* bare Ge(100) in the p(2×2) buckled-dimer reconstruction, Hf atom (bonded to 4 N, and to 2 Ge of the surface) of intact adsorbed Hf(NMe2)4, adsorbed at an areal density of 0.78/nm²: r2SCAN+rVV10 d_min(Hf–N) 2.03 Å, longest Hf–N bond length 2.33 Å, shortest adsorbate–surface Hf–Ge distance 3.10 Å, max. Hf-Ge bond length (adsorbate-substrate) 3.12 Å, height z (z = 0 at the top heavy atom of the adsorbate-free surface) 1.9 Å
* amorphous Si3N4 with 4.3 F and 4.3 NH per nm², Hf atom (bonded to 4 N, and to N of the surface) of intact adsorbed Hf(NMe2)4, coverage 0.86 per nm²: r2SCAN+rVV10 (remark: one small patch, and a learned potential made the glass; the surface is metastable, as it has a lower form) d_min(Hf–N) 2.03 Å, longest Hf–N bond length 2.31 Å, bond length between adsorbate Hf and surface N 2.37 Å, height z (z = 0 at the top heavy atom of the adsorbate-free surface) 1.6 Å